Calculated properties

When the complex formed by antisite As on the Ga sublattice and Sn substituting for Ga in zincblende gallium monoarsenide in #216 (charge 0, spin 1/2, about Cs symmetry, nucleus: As with 3 As at 2.51 Å, part of the defect and with the most spin) is calculated with DD-PBE0 on HSE06 geometries, the ⁷⁵As NQCC is -186 MHz and the integrated spin magnetization in the atom's Voronoi volume is 0.334 electrons.